DFT results

At the DFT (PBE) level, trigonal SrCd2Sb2 (space group P-3m1, No. 164) shows a calculated bandgap energy of 0.0 eV.

According to PBE0, neutral antisite Si on the N sublattice (SiN) (site 8 of 8) in monoclinic GeSi5N8 (space group Pm, No. 6) (28-atom cell) (remark: doubtful) has a calculated maximum gap around the Fermi energy of 2.208 eV.

At the DFT (PBE) level, Ru substituting for Mo in LiMoN2 (space group Cm) (under +2% of biaxial strain in the (10-10) plane (on the ordered crystal's own axes), 11.1% Ru) shows a cell length a of 4.957 Å, a unit cell dimension b of 2.960 Å, a c-axis length of 5.701 Å, an average bond length at the dopant site (6 nearest neighbors) of 2.090 Å and a volume change per atom of -0.631 %.

According to DFT-LDA, the (100) rock-salt GeTe surface (space group Fm-3m, No. 225) (12.0 Å film) has an E_vac − E_VBM of 4.4 eV.

Measurements on Li (Im-3m) find a work function of 2.91 eV. According to RPBE, the (0001) hcp Li surface (space group P63/mmc, No. 194) (5.1 Å film) has a workfunction of 2.8 eV.

At the PET-OMat-S+D3(BJ) (machine-learned potential) level, hexagonal Al2TeSe (space group P-6m2, No. 187) shows an incompressibility of 28 GPa.

At the PET-OMAD-S (machine-learned potential) level, In substituting for Ga in chalcopyrite CuGaSe2 (space group I-42d) (1 in 8) shows an energy of substitution of 0.3 eV.

At the DFT-LDA level, Sn substituting for N in zinc-blende GaN (space group F-43m) (1 in 27) (remark: doubtful) shows a total magnetization of the cell of 0.333 Bohr magnetons and a largest atomic spin magnetic moment of 0.099 Bohr magnetons.

According to DFT (PBE), the (010) surface of NbW2 (space group Fmmm) (4.6 Å film) has an avg. NN distance rNN of 2.637 Å, a film thickness (nucleus to nucleus) of 2.338 Å and a smallest interatomic separation of 2.563 Å.

At the DFT (PBEsol) level, the (10-10) hexagonal MoAl5 surface (space group P6322, No. 182) (4.3 Å film) shows a calculated bandgap energy of 0.0 eV.

According to DFT-LDA, tetragonal GaBP2 (space group P-4m2, No. 115) has a calculated direct gap Eg,dir of 0.229 eV.

According to PBE+D3(BJ), a two-dimensional (2D) nanosheet of rhombohedral YCl (space group R-3m, No. 166) (3 layers) has a cleavage energy of 0.2 J/m^2.